1. nitrogen at the Σ11 [1-10](113) symmetrical tilt grain boundary in body-centered cubic molybdenum, GB solute coverage = 1.01 atoms nm⁻²: r²SCAN (remark: this method missed its lab check) segregation energy at the most stable site, relative to the most stable site in bulk Mo (negative = bound) -2.53 eV